Calculated properties

amorphous SiO2 with 4.1 F per nm², etch step (*O)SiF3 + F(g) → *O• + SiF4(g) (F• breaking the last Si-O back bond, from the Si side; once the site has reacted with 1 HF), at a site where one Si atom starts bonded to F at 1.56, F at 1.56, F at 1.57, O at 1.60 Å, 1.45 nm² cell
functional: r2SCAN+rVV10
remark: one patch of a glass that a learned potential made; one site of one small amorphous model; the surface is metastable, as it has a lower form
ΔZPE of activation from the adsorbed state: 0.00 eV
ZPE correction to the transition-state energy (vs. separated reactants): 0.01 eV
ΔZPE_ads (before reaction): 0.02 eV
zero-point energy correction to the reaction energy, from separated reactants to separated products: 0.00 eV